compound; method; remark; result
monoclinic CuAl(11-2)/cubic HfO2(110) Schottky contact; r2SCAN+rVV10 with HSE06 band edges; this method failed a lab check: a barrier's change between two metals on one substrate; "barrier height ΦBn 0.971 eV; barrier height ΦBp 4.46 eV"
cubic BeS(110) on top of trigonal La2O3(0001); r2SCAN+rVV10; -; "ideal work of separation (W_sep) 1.31 J m-2; shortest nearest-neighbour distance across the interface 1.57 Å; interfacial dipole 2.12 eV"
ZnO/Mg0.0625Cd0.125Zn0.8125O on ZnO(10−10); HSE06 + spin-orbit coupling; -; "conduction band offset Ec(Mg0.0625Cd0.125Zn0.8125O) − Ec(ZnO) -0.193 eV; computed Eg(ZnO) 2.47 eV; computed Eg(Mg0.0625Cd0.125Zn0.8125O) 2.25 eV"
a-La0.7Al0.3O1.5/4H-SiC gate stack; r2SCAN with hybrid band edges; "a learned potential made the glass; this method failed a lab check: barrier for electrons"; conduction band offset Ec(La0.7Al0.3O1.5) − Ec(4H-SiC) 0.411 eV
cubic CdTe(110)/α-CaF2(110) heterostructure; r2SCAN+rVV10 with HSE06 band edges; -; "valence band offset Ev(CdTe) − Ev(CaF2) 4.80 eV; conduction band offset Ec(CdTe) − Ec(CaF2) -3.40 eV"
Rh(111)/SnO2-terminated cubic perovskite-structured BaSnO3(001) interface; r2SCAN+rVV10; this method failed a lab check: a work of adhesion's change between two substrates; "separation work 1.95 J m-2; work of adhesion (capped at twice the metal surface energy) 1.95 J m-2; contact angle 106 degrees"
Fm-3m PrH2(111) on C2/m NbSb2(001); r2SCAN+rVV10; -; "ideal work of separation (W_sep) 2.02 J m-2; shortest nearest-neighbour distance across the interface 1.90 Å; V_CPD -0.885 eV"
P63mc MoN(11-20) on Pnma Tl2BeF4(100); r2SCAN+rVV10; this method failed a lab check: work of separation; ideal work of separation (W_sep) 1.15 J m-2
Os(0001) on Mo2C(101) (ζ-Fe2N structure); r2SCAN+rVV10; -; "separation work 4.49 J m-2; work of adhesion (capped at twice the metal surface energy) 4.49 J m-2; contact angle 76.6 degrees; film–substrate separation 1.88 Å"
tetragonal TbPO4(100) on top of cubic Si(111); r2SCAN+rVV10; -; shortest nearest-neighbour distance across the interface 1.82 Å
tetragonal CuAl2(101) on top of cubic RbI(100); r2SCAN+rVV10; -; "shortest nearest-neighbour distance across the interface 3.12 Å; interfacial dipole 1.03 eV"
C11b TaNi2(110) on top of trigonal ZrSe2(0001); r2SCAN+rVV10; -; "shortest nearest-neighbour distance across the interface 2.51 Å; interfacial dipole -0.337 eV"
orthorhombic Pd2B(101) on top of hexagonal InN(10-10); r2SCAN+rVV10; -; "shortest nearest-neighbour distance across the interface 1.36 Å; interfacial dipole 0.540 eV"
P4/nmm CuMnAs(001) on P63/mmc Mg(10-10), fit 4; r2SCAN+rVV10; -; "ideal work of separation (W_sep) 2.54 J m-2; shortest nearest-neighbour distance across the interface 2.55 Å; V_CPD 1.30 eV"
Fm-3m HoTe(100) on Fd-3m Si(100); r2SCAN+rVV10 with HSE06 band edges; "this method failed a lab check: a barrier's change between two metals on one substrate; 4f levels left out"; "barrier height ΦBn 0.663 eV; barrier height ΦBp 0.453 eV"
P2/c InNbO4(010) on Fm-3m KI(100); r2SCAN+rVV10; -; "ideal work of separation (W_sep) 0.699 J m-2; shortest nearest-neighbour distance across the interface 2.77 Å; interfacial dipole 1.29 eV"